formula & symmetry & case & functional & remark & result & expt. \\
\hline
cubic Rb$_{2}$SnI$_{6}$ & - & - & r²SCAN+rVV10 & - & magnetic moment 0.0 μ_B/atom & - \\
LiNbO3-type ZnTiO3 & R3c & - & r²SCANh & - & theoretical minimum vertical gap between the valence and conduction bands 4.30 eV; density ρ 5.26 g cm⁻³; energy relative to the most stable decomposition products 35 meV per atom & ZnTiO3 (R-3): band gap = 3.1 eV, density = 5.16 g/cm³ \\
tetragonal Mn$_{2}$Fe$_{5}$Cu & P4/mmm & - & r²SCAN & the magnetic order is undecided & site magnetic moment (max.) 3.59 Bohr magnetons; J$_{s}$ 0.00 T; magnitude of the spin polarization at the Fermi level 0.0 %; energy of the lowest non-ferromagnetic order relative to the ferromagnetic state -7.7 meV per magnetic atom & - \\
MnCuP & P4/nmm & - & r²SCAN+rVV10 & - & ΔH$_{f}$ -0.4 eV/atom & - \\
CsI4LiMg & I-4 & - & HSE06 & - & theoretical minimum vertical gap between the valence and conduction bands 5.11 eV & - \\
hexagonal Co$_{3}$Ni$_{2}$Pt & P$\bar{6}$2m & double counting: fixed, kelvin: 600 & PBEsol+DMFT at 600 K with a fixed double counting & - & DMFT magnetic-ion character of the band-edge states (lesser of the two edge values, 0 if there is no gap or a broad band defines it) 0.0 % & - \\
trigonal Ba$_{3}$Cu$_{2}$Cd$_{2}$Sb$_{4}$ & P$\bar{3}$m1 & - & r²SCAN+rVV10 & - & atomic volume 30 Å3/atom & - \\
NaTaCrH6 & F-43m & - & PBE & - & density ρ 6.62 g cm⁻³; energy relative to the most stable decomposition products 55 meV per atom; cohesive energy of the solid 3.02 eV/atom & - \\